SmCoSb2 in P4/nmm, (100) surface, 4.3 Å film | DFT (r2SCAN) | electronic density of states near the Fermi level (within about 0.2 eV): 0.950 states/eV per atom | spin polarisation of the electronic states near the Fermi level: 62.30 % | maximum site-projected spin moment: 5.567 μ_B
LaYSc2O6 in Pmn21, (110) surface plane, film 9.3 angstroms in thickness | HISS+SOC | calculated lowest direct bandgap: 5.085 eV
Co7Pd4Ni5 in Pmm2, iridium substitutional on cobalt (Ir_Co) (site 5 of 7), 14.3% Ir-doped | DFT (r2SCAN) | lattice parameter along the a axis: 2.611 Å | unit-cell parameter b: 4.211 Å | lattice parameter c: 17.68 Å | ⟨d_NN⟩ (dopant site, 12-fold coordination): 2.621 Å | change in average atomic volume: 2.462 %
CaBi2HfO6 in R3, mercury substitutional on bismuth (Hg_Bi) (site 2 of 2), 1/6 substitution | DFT (r2SCAN) | substitution energy E_sub: 3.08 eV
Rb2AgNbS4 in Fddd, (010) surface plane, film 10.1 angstroms in thickness | HISS+SOC | valence band maximum below the vacuum level: 5.79 eV
Ti6Ir7Al16 in Fm-3m, tantalum substitutional on titanium (Ta_Ti), 1/6 substitution | PET-MAD-S 1.6 (machine-learned potential) | substitution energy E_sub: 0.35 eV
InAl3Te4 in P63mc | HSE06+D3(BJ) | calculated largest E_g near the Fermi energy: 1.135 eV | calculated HOMO-LUMO energy gap ΔE_HL: 1.135 eV
Ag4Ga4TeSSe6 in P1 | DFT (PBEsol) | average volume per atom: 25.0 Å3/atom